DFT results

According to TM, Na3NbSe2Te2 [Fmm2, orthorhombic] (remark: doubtful: it includes the strain energy of another functional's geometry) has a ΔHf of -0.8 eV per atom.
At the AM05 level, Ca2TeF2 [P-3m1] (-0.5% biaxial strain in the (11-20) plane) (remark: doubtful) shows a hole conductivity effective mass (directional harmonic mean) of 0.628 m₀.
At the HSE06 hybrid DFT level, La2TaNbO8 [C2, monoclinic] (+0.8% biaxial strain in the (100) plane) (remark: doubtful) shows a hole conductivity effective mass (directional harmonic mean) of 1.719 m₀.
According to HSE06 hybrid DFT, CdHgZn2S4 [I-42m, tetragonal] has an average volume per atom of 23 Å³ per atom.
According to rSCAN, CuSn2 [Fm-3m, cubic] has an average volume per atom of 22 Å³ per atom.
At the DFT (PBEsol) level, Zn3SSeTe [Imm2, orthorhombic] (+3% uniaxial strain along [010]) shows a me* of 0.10 m₀.
At the HSE06 hybrid DFT level, Hf3Sn [Pm-3n, cubic] shows an average volume per atom of 22 Å³ per atom.
According to DD-RSH-CAM, C14H4Br10 [P-1, triclinic] has a theoretical direct gap Eg,dir of 5.297 eV.